Computed values

formula; space group; functional; net moment [μB per atom]
triclinic Ba8Co8O23; No. 1; r²SCAN+U; 0.00
tetragonal LaPtAl3; No. 107; r2SCAN; 0.00
trigonal CaMgZnAs2; No. 164; r2SCAN; 0.00
rhombohedral Ni3Fe2GeO8; No. 166; r²SCAN+U; 0.29
tetragonal IrVO4; No. 113; r2SCAN; 0.00
tetragonal V2CN; No. 123; r2SCAN; 0.00
LiYS2; Pnma; r2SCAN; 0.00
RbLuOF2; P4/mmm; r²SCAN+rVV10; 0.00
cubic Li2AgAs; No. 216; r²SCAN+rVV10; 0.00
FeMo2O7; P-1; r²SCAN+U; 0.00
monoclinic BrF; No. 9; r²SCAN+rVV10; 0.00
hexagonal MgTeO3; No. 182; r²SCAN+rVV10; 0.00
tetragonal Li2Ca3Si2B12; No. 139; r2SCAN; 0.00
orthorhombic K2PtP2; No. 63; PBE; 0.00
orthorhombic Mg2NiCo2O5; No. 71; r²SCAN+U; 0.00
triclinic NaSi2O4(OH); No. 1; r2SCAN; 0.00